Crystal, Space group, Functional, Formation enthalpy [eV/atom]
SrZn₂Sb₂, P-3m1, PET-MAD-S 1.6 (machine-learned potential), -0.62